DFT (r2SCAN) gives InMg$_{2}$SbO$_{6}$ in R3, #146 a heat of formation of -2.25 eV atom⁻¹.
DFT (PBEsol) gives AgW$_{3}$ in Cmmm, #65 (remark: without LO-TO splitting) a highest-frequency Γ mode without LO–TO splitting of 210 cm⁻¹.
DFT (PBEsol) predicts that Sc3In2GaN6 in P3m1 has an elastic modulus C$_{13}$ of 111.6 GPa, an elastic modulus C$_{33}$ of 165.9 GPa, an elastic modulus C$_{44}$ of 50.30 GPa, a Poisson's ratio (Voigt–Reuss–Hill average) of 0.347, a speed of sound (longitudinal, polycrystalline) of 6.415 km/s and a transverse elastic wave velocity in the polycrystal of 3.102 km/s.
PET-MAD-S 1.6 (machine-learned potential) predicts that Cu$_{3}$S$_{2}$ in R32, #155 has a V/N of 15.0 A^3/atom.
WC predicts that AuAgPd$_{2}$Sc$_{2}$ in Amm2, #38 has a density of states N(E) averaged over approximately E$_{F}$ ± 0.2 eV of 0.604 states/eV per atom.
hybrid DFT (HSE06) predicts that Ti4WPd3 in P4/mmm has a heat of formation of -0.44 eV atom⁻¹.
hybrid DFT (HSE06) gives Y2GeS in I-42d (on the lattice of In2GeS) a calculated E$_{g}$ (direct) of 0.696 eV.
BEEF-vdW predicts that Al$_{2}$IrW$_{3}$Ta$_{2}$ in P4mm, #99 has a heat of formation of -0.13 eV atom⁻¹.
MS-B86bl gives AlLi$_{2}$NaF$_{6}$ in R-3, #148 a heat of formation of -3.06 eV atom⁻¹.
HISS gives Cd₂ZnSeTeS in Cc, no. 9 a V/N of 27.1 A^3/atom.
hybrid DFT (HSE06) gives rhombohedral barium hexafluorostannate in R3̄m, #166 (lattice parameters set to BaIrF₆ values) a calculated E$_{g}$ (direct) of 7.663 eV.
DFT (PBEsol) predicts that Y5C in C2/m has a V/N of 26.8 A^3/atom.
SevenNet-l3i5 (machine-learned potential) predicts that Ni$_{3}$Ca$_{2}$As in R-3m, #166 (remark: without LO-TO splitting) has a highest-frequency Γ mode without LO–TO splitting of 245 cm⁻¹.
hybrid DFT (HSE06) gives Mo$_{3}$WZr$_{2}$ in R-3m, #166 a density of states N(E) averaged over approximately E$_{F}$ ± 0.2 eV of 0.375 states/eV per atom, an isotropic shear modulus μ (Hill approximation) of 74.36 GPa, a Young's modulus (Voigt–Reuss–Hill average) of 199.8 GPa, an elastic modulus C$_{11}$ of 312.5 GPa, an elastic modulus C$_{12}$ of 162.0 GPa and an elastic modulus C$_{13}$ of 159.3 GPa.
DFT (PBEsol) gives InCuSc in P6$_{3}$/mmc, #194 a bulk elastic modulus of 90 GPa.
DFT (PBEsol) predicts that Y3Se2SF3 in R32 has a conduction-band effective mass of 0.29 m0.